Within HSE06, TaPtZn2 in P4mm is found to have an electronic density of states near the Fermi level (within about 0.2 eV) of 0.232 states/eV per atom and a mean Fermi velocity ⟨vF⟩ of 7.255 10⁵ m/s.

Within SG4, A15 Cr3Ge is found to have an electronic density of states near the Fermi level (within about 0.2 eV) of 0.761 states/eV per atom.

MgCu3S2Te2 in R3m was studied in LDA, where its electronic density of states near the Fermi level (within about 0.2 eV) equals 0.560 states/eV per atom.

SrAlF6 in Fm-3m was studied in PBEsol+D3(BJ), where its electronic density of states near the Fermi level (within about 0.2 eV) equals 1.619 states/eV per atom.

Within HISS, ZrZnIn in P63/mmc is found to have an electronic density of states near the Fermi level (within about 0.2 eV) of 0.728 states/eV per atom.

Within HSE06, MoPt2Zn in P4/mmm is found to have an electronic density of states near the Fermi level (within about 0.2 eV) of 0.429 states/eV per atom, a mean Fermi velocity ⟨vF⟩ of 5.875 10⁵ m/s, a Voigt–Reuss–Hill shear modulus of 113.0 GPa, a Young's modulus (Voigt–Reuss–Hill average) of 291.3 GPa, an elastic stiffness constant C11 of 480.2 GPa and an elastic stiffness constant C12 of 70.69 GPa.

W3As4 in I4/mmm was studied in LDA, where its electronic density of states near the Fermi level (within about 0.2 eV) equals 0.550 states/eV per atom.

Within LAK, HgGeSb2 in R-3m is found to have an electronic density of states near the Fermi level (within about 0.2 eV) of 0.585 states/eV per atom and a mean Fermi velocity ⟨vF⟩ of 8.557 10⁵ m/s.

MgCeCo2P2 in P-3m1 was studied in r2SCAN, where its electronic density of states near the Fermi level (within about 0.2 eV) equals 0.939 states/eV per atom, its Voigt–Reuss–Hill shear modulus equals 79.77 GPa, its Young's modulus (Voigt–Reuss–Hill average) equals 200.1 GPa, its elastic stiffness constant C11 equals 248.2 GPa, its elastic stiffness constant C12 equals 93.70 GPa and its elastic stiffness constant C13 equals 73.69 GPa.

L10 TaIr (uniaxial [100] strain of +0.5%) was studied in PBEsol, where its electronic density of states near the Fermi level (within about 0.2 eV) equals 0.725 states/eV per atom, its mean Fermi velocity ⟨vF⟩ equals 6.445 10⁵ m/s, its strain energy per atom equals 0.482 meV/atom and its axial stress under uniaxial loading (tensile positive) equals 1.896 GPa.

Within PBEsol, LaPt2CuSi2 in P-3m1 (at the lattice parameters of LaPt2PdSi2) is found to have an electronic density of states near the Fermi level (within about 0.2 eV) of 0.534 states/eV per atom, a Drude ħω_p (rms average over x, y and z) of 5.277 eV, an ab-plane unscreened plasma frequency of 5.985 eV, a Drude plasma frequency for light polarized along c of 3.448 eV, a ⟨ρλ⟩ (orientational average) of 11.34 10⁻¹⁶ Ω m² and a (ρλ)_ab of 9.367 10⁻¹⁶ Ω m².

Within SOGGA, Sr3PdAs4 in Immm (+2.4% equibiaxial strain in (001)) is found to have an electronic density of states near the Fermi level (within about 0.2 eV) of 0.284 states/eV per atom, a strain energy per atom of 7.829 meV/atom and an average of the two in-plane principal stresses (tension taken as positive) of 2.010 GPa.

Zr2AgAl in P4/mmm (uniaxial [110] strain of +0.5%) was studied in MS-B86bl (remark: doubtful: the average over energy may be far from the value at the Fermi level itself, and can even change the other way), where its electronic density of states near the Fermi level (within about 0.2 eV) equals 0.803 states/eV per atom.

Within BEEF-vdW, Hf2TaNbGe2 in Immm is found to have an electronic density of states near the Fermi level (within about 0.2 eV) of 0.459 states/eV per atom.

Within r2SCAN, SrPtAgGe2 in I-4m2 is found to have an electronic density of states near the Fermi level (within about 0.2 eV) of 0.460 states/eV per atom, a Voigt–Reuss–Hill shear modulus of 34.56 GPa, a Young's modulus (Voigt–Reuss–Hill average) of 91.21 GPa, an elastic stiffness constant C11 of 143.2 GPa, an elastic stiffness constant C12 of 39.95 GPa and an elastic stiffness constant C13 of 66.39 GPa.

Within HSE06, Rh2PdZn3 in P4/mmm is found to have an electronic density of states near the Fermi level (within about 0.2 eV) of 0.280 states/eV per atom.